Calculated properties

Formula, Space group, System, Theory, Remark, Result
trigonal lanthanum indium iridium oxide (LaInIrO6), P-31c, "(10-10)-oriented surface, terminated by In (out of InIrO2), with 2 O, IrO2 (out of InIrO2), 2 O, 2 La, 2 O and InIrO2 beneath", r²SCAN, -, surface energy σ 1.1 J/m2
triclinic FeSi4P4, P1, "S incorporated on the P sublattice, 1a site at (0.16, 0.01, 0.31)", DD-RSH-CAM, -, ε(+/0) − Ev 1.41 eV; Ec − ε(+/0) 0.04 eV
orthorhombic calcium gold nitride (Ca2AuN), Cmcm, "(021)-oriented surface, CaAu-terminated, with N beneath", r²SCAN, -, surface energy σ 0.8 J/m2
tetragonal gadolinium gold antimonide (Gd5Au2Sb), I4/mcm, "(001)-oriented surface, terminated by half a plane of Sb, with 2 Gd beneath", r²SCAN, -, change in distance of the outermost Sb atoms from the slab midplane on relaxation -0.28 Å
monoclinic copper niobium oxide (CuNbO3), P21/c, -, r²SCAN, -, formation energy per atom -2.1 eV/atom
CdGa2SnAs4, I-42m, "(001) surface, ending in half a plane of Ga over 2 As, from the bulk band edges", HSE06, -, IP 5.0 eV
Sr2CaSbN, P4/mmm, "(001) surface, ending in half a plane of Sr2N over CaSb, from the bulk band edges", r2SCAN+rVV10, -, CBM depth below vacuum 1.5 eV
Ba0.75Ca0.25MoO4, I41/a, random alloy, r²SCAN, -, mean separation between nearest-neighbor barium and oxygen atoms 2.75 Å; mean separation between nearest-neighbor calcium and oxygen atoms 2.55 Å
monoclinic ordered Hf0.5Zr0.5O2, Pc, "W incorporated on the Hf sublattice, atomically ordered alloy", HSE06, -, metastable ε(−/2−) − Ev 5.04 eV; metastable Ec − ε(−/2−) 0.54 eV
monoclinic MoTe2O7(001) slab, P21/c, "O-terminated, with MoO2 beneath", r²SCAN, -, surface energy σ 0.3 J/m2
monoclinic C10H12CuN2O8S2, P21/c, -, r2SCAN+rVV10, -, monolayer total magnetic moment 1 μB per formula unit; overall nucleus-to-nucleus thickness of the 2D sheet 6.99 Å; layer-to-layer distance in the crystal 7.76 Å; shortest interlayer contact 2.16 Å
D019 Ni3In(10-11) slab, -, "terminated by 2 Ni, with NiIn beneath", r²SCAN, -, isotropic surface stress f (tensile positive) 1.3 N/m
monoclinic magnesium gallium fluoride (MgGa2F6), C2/c, "(31-1)-oriented surface, F-terminated, with 2 F beneath", r²SCAN, -, surface energy σ 0.3 J/m2
CdZnTe2, I-42d, "Li on Zn's site, in the growth that favours it most", r2SCAN+rVV10 with HSE06 band edges, -, ΔEf(q = +1) with the Fermi energy at the VBM 1.38 eV; ΔEf(q = 0) with the Fermi energy at the VBM 0.92 eV; ΔEf(q = -1) with the Fermi energy at the VBM 0.97 eV
triclinic (O2)PdF5(01-1) slab, P1, "F-terminated, with F, Pd (out of O2Pd) and F beneath", r2SCAN+rVV10, "The work function lies outside the usual range, so it may be wrong", vacuum work function 9.8 eV
C6H10CdN4O8S2, P21/c, -, r2SCAN+rVV10, -, energy cost of exfoliation per unit area (ΔE_exf) 22.3 meV/Å²; E_exfoliation 27 meV/atom; monolayer ionization energy 6.73 eV; electron affinity (EA) of a single layer 1.76 eV; overall nucleus-to-nucleus thickness of the 2D sheet 8.31 Å